Simulation summary

chromium iron boride Cr2FeB2 (P4/mbm, No. 127); r2SCAN; C11 521 GPa; C12 161 GPa; C13 172 GPa; C33 487 GPa; C44 260 GPa; C66 212 GPa
iridium (P6_3/mmc, No. 194); r2SCAN; C11 688 GPa; C12 226 GPa; C13 218 GPa; C33 702 GPa; C44 176 GPa
HgC3NH4Cl2 (P-1, No. 2); r²SCAN+rVV10; C24 -5.5 GPa; C25 -0.7 GPa; C26 0.8 GPa; C34 -1.8 GPa; C35 2.1 GPa; C36 -0.6 GPa
magnesium ruthenium oxide Mg6RuO8 (Fm-3m, No. 225); r2SCAN; C11 265 GPa; C12 85.5 GPa; C44 108 GPa
intermetallic TiNb8 (I4/mmm, No. 139); r2SCAN; C11 243 GPa; C12 132 GPa; C13 126 GPa; C33 247 GPa; C44 14.2 GPa; C66 16.9 GPa
intermetallic Ni8Zn (I4/mmm, No. 139); r2SCAN; C11 362 GPa; C12 88.3 GPa; C13 170 GPa; C33 287 GPa; C44 136 GPa; C66 55.6 GPa
intermetallic MnPt4Zn3 (I4/mmm, No. 139); r2SCAN; C11 268 GPa; C12 148 GPa; C13 162 GPa; C33 232 GPa; C44 88.8 GPa; C66 107 GPa
calcium bismuth oxide CaBi2O4 (C2/m, No. 12); r2SCAN; C44 39.2 GPa; C55 33.2 GPa; C66 17.1 GPa; C15 -5.5 GPa; C25 -0.7 GPa; C35 -19.5 GPa
MgTe (F-43m); r²SCAN+rVV10; C11 48.8 GPa; C12 33.3 GPa; C44 18.8 GPa
Sc2CrTeO8 (Cmmm); r2SCAN; C11 487 GPa; C12 25.6 GPa; C13 162 GPa; C22 343 GPa; C23 98.5 GPa; C33 410 GPa
Sc2HfS5 (Cmcm); r2SCAN; C44 30.3 GPa; C55 34.8 GPa; C66 17.0 GPa
intermetallic Ca2YPt3 (Cmmm, No. 65); r2SCAN; C44 36.5 GPa; C55 36.7 GPa; C66 33.2 GPa
Sc3WRu4 (R-3m); r2SCAN; C11 319 GPa; C12 125 GPa; C13 135 GPa; C33 302 GPa; C44 109 GPa; C14 22.6 GPa
strontium scandium fluoride SrSc2F8 (C2/m, No. 12); r2SCAN; C44 41.2 GPa; C55 61.4 GPa; C66 9.3 GPa; C15 -4.6 GPa; C25 -20.0 GPa; C35 -17.5 GPa
barium copper indium phosphide BaCuInP2 (C2/m, No. 12); r2SCAN (remark: elastically unstable); C46 1.3 GPa
ScAs3S6 (P2_1/m, No. 11); r²SCAN+rVV10; C11 44.9 GPa; C12 24.0 GPa; C13 17.2 GPa; C22 116 GPa; C23 21.4 GPa; C33 25.0 GPa
intermetallic Ca2Rh2Al (C2/c, No. 15); r2SCAN; C11 129 GPa; C12 55.7 GPa; C13 70.7 GPa; C22 104 GPa; C23 50.7 GPa; C33 131 GPa
intermetallic SrAu2Zn9 (I4_1/amd, No. 141); r2SCAN; C11 136 GPa; C12 71.2 GPa; C13 51.7 GPa; C33 188 GPa; C44 42.8 GPa; C66 29.2 GPa
yttrium titanium silicide Y2Ti3Si4 (P2_1/c, No. 14); r2SCAN; C46 -0.5 GPa
NbSbSe4 (C2/m, No. 12); r²SCAN+rVV10; C44 43.9 GPa; C55 28.5 GPa; C66 15.7 GPa; C15 -12.7 GPa; C25 -1.9 GPa; C35 -29.1 GPa
Zn2Mn(PO4)2 (P2_1/c, No. 14); r²SCAN+U; C46 0.1 GPa
intermetallic ErCd2 (P6/mmm, No. 191); r2SCAN; C11 135 GPa; C12 43.2 GPa; C13 41.3 GPa; C33 78.6 GPa; C44 32.1 GPa
sodium cyanamide (C2/m, No. 12); r2SCAN; C46 -0.3 GPa
C12H11ClN2O (P21); r²SCAN+rVV10; C46 3.4 GPa
cerium tungsten oxide Ce2W3O12 (C2/c, No. 15); r²SCAN+U; C11 122 GPa; C12 33.9 GPa; C13 42.4 GPa; C22 107 GPa; C23 45.7 GPa; C33 117 GPa
aluminum sulfide Al7S10 (R32, No. 155); r2SCAN; C11 48.9 GPa; C12 9.7 GPa; C13 10.7 GPa; C33 74.8 GPa; C44 21.1 GPa; C14 -2.1 GPa
C5H7CdCl2N3O3 (P-1); r²SCAN+rVV10; C11 24.0 GPa; C12 13.2 GPa; C13 15.7 GPa; C22 33.5 GPa; C23 17.3 GPa; C33 49.4 GPa
calcium nickel silicide CaNi2Si (R-3m, No. 166); r2SCAN; C11 221 GPa; C12 84.0 GPa; C13 32.2 GPa; C33 128 GPa; C44 19.1 GPa; C14 2.3 GPa
intermetallic FeRh5Cu2 (I4/mmm, No. 139); r2SCAN; C11 322 GPa; C12 178 GPa; C13 188 GPa; C33 275 GPa; C44 136 GPa; C66 128 GPa
strontium silver scandium fluoride SrAgScF6 (P-31c, No. 163); r2SCAN; C11 88.8 GPa; C12 62.7 GPa; C13 48.9 GPa; C33 52.6 GPa; C44 31.1 GPa; C15 4.5 GPa
intermetallic AgAu2Zn6 (C2/m, No. 12); r2SCAN (remark: elastically unstable); C44 19.3 GPa; C55 25.8 GPa; C66 28.4 GPa; C15 -5.6 GPa; C25 22.9 GPa; C35 5.7 GPa
lutetium zirconium oxide Lu4Zr3O12 (P1, No. 1); r2SCAN; C45 -2.4 GPa; C46 3.4 GPa; C56 2.9 GPa